First-principles data

Crystal  Symmetry  System  Functional  Remark  Result
OH-terminated amorphous HfO2 (6.7 OH nm⁻²)  -  surface Hf atom (bonded to 6 O, and to O of the adsorbate; 3.0 Å below the adsorbate-free surface's top heavy atom) beside intact adsorbed SiMe3(OH), surface coverage 0.84 nm⁻²  r²SCAN ΔSCF on r²SCAN+rVV10 geometries  its lab check passed, but had no case like this; one small patch, and a learned potential made the glass; its calibration, in a metal, may not carry over; less sure for a transition metal in a compound  Hf 4f7/2 BE (vs. E_vac of the adsorbate-free surface, one-point calibration to experiment) 20.97 eV
reconstructed C54 TiSi2(001) slab with 11.5 O per nm² adsorbed  -  periodic surface cell, 1.57 nm² in area  r²SCAN+rVV10  a rebuilt layer, which a real surface needn't reach; r2SCAN+rVV10's magnetism here may be an artefact  average Bader atomic charge before the modification, for lifted surface Ti bonded to 4 of the added O 1.24 e; final mean Bader charge on lifted surface Ti with 4 bonds to added O 2.01 e; average length on the unmodified surface of the back bonds to Si that stay intact, for surface Ti later lifted and bonded to 4 added O 2.641 Å; avg. Ti–Si backbond length, post-modification (intact bonds only, raised surface Ti with 4 added O attached) 2.707 Å
NbSi2  P6222  Ge migration by the interstitial mechanism  DFT-r2SCAN  -  transition-state germanium magnetic moment 0 μB; relaxation volume at the saddle point 19.5 Å³; d_min(Ge-Si) at the TS 2.31 Å; d_min(Ge-Nb) at the TS 2.52 Å
gas-phase dissociative ionization e⁻ + RhCp(C2H4) → RhCp⁺ + C2H4 + 2 e⁻  -  -  CCSD(T)//ωB97X-D3(BJ)  not checked against measurements; some of this molecule's thresholds have a large triples correction  minimum energy thermochemically required for the reaction at 0 K 8.46 eV
a parallel bilayer of MgCl2 in AbC BcA stacking  -  sites lettered from the bottom, anions in capitals  rev-vdW-DF2 with spin-orbit coupling  not checked against measurements  top of the valence band at 0.20 of the distance from Γ to M referred to the vacuum level above -8.307 eV; VBM weight on layer 1 from the bottom 50 %; VBM weight on layer 2 from the bottom 50 %; E_CBM at Γ w.r.t. the vacuum above the top surface -2.556 eV; layer 1 contribution to the CBM (layers counted from the bottom) 50 %; layer 2 contribution to the CBM (layers counted from the bottom) 50 %
clean Ta(110)  -  surface Ta atom (bonded to 10 Ta, and to B and Cl of the adsorbate; 0.1 Å above the adsorbate-free surface's top heavy atom; Ta-Ta 2.77 to 3.38 Å, Ta-adsorbate B 2.59 Å, Ta-adsorbate Cl 2.66 Å) beside reacted BCl3 (split into BCl (on Ta) and 2 × Cl (on Ta)), surface coverage 0.81 nm⁻²  r²SCAN on r²SCAN+rVV10 geometries  other products may be lower  Bader charge on Ta in the ground state 0.35 e; QTAIM charge of Ta in the presence of the core hole, including the hole's charge -0.35 e
amorphous gallium zinc oxide with an atomic Ga:Zn ratio of 1:1  -  O atom (bonded to 2 Ga and 2 Zn at 1.84 to 2.20 Å), defect-free, melt-quenched sample 7  DFT-r2SCAN  such values missed their lab check; a learned potential made the glass; the sign means little, as η is near 1  C_Q(¹⁷O) 2.85 MHz; electric field gradient asymmetry parameter 0.98
SiO2 (silica)  -  lattice Si atom given an initial recoil energy, α-quartz prototype, PKA CN = 4 (O), N = 180 atoms, T = 0 K, v0 along [0.27 -1 0.73 -0.64], 49° to a PKA→neighbor bond, impact parameter b = 1.2 Å for O 3.3 Å downrange  r²SCAN molecular dynamics  not checked against measurements  stored energy of the relaxed damage for a recoil energy of 35.7 eV 5.18 eV; stored energy of the relaxed damage for a recoil energy of 42.8 eV 5.90 eV; stored energy of the relaxed damage for a recoil energy of 51.4 eV 6.07 eV; stored energy of the relaxed damage for a recoil energy of 56.3 eV 18.81 eV; stored energy of the relaxed damage for a recoil energy of 61.6 eV 18.42 eV